Calculated properties

1. Cu5Sn4 in Pmm2, slab: large: r2SCAN (remark: +0.49 eV on another face) adsorption energy of H less that of CO by r2SCAN 0.89 eV